{"formula": "WMoIr2O8", "sg": "Pmmm", "xc": "DFT-PBEsol", "remark": "doubtful: it includes the strain energy of another functional's geometry", "ΔHf [eV/atom]": -1.41}